Calculated properties

With r2SCAN+rVV10//rev-vdW-DF2, we obtain for the formation of 2 O* from surface-bound O2 on the (0001) facet of Ru with CO already adsorbed at an areal density of 5.9 nm⁻² (lateral cell area: 1.02 nm²) (remark: not checked against measurements; an adsorbed state may be short-lived) an energy change of the surface reaction, each species adsorbed on its own of -3.83 eV.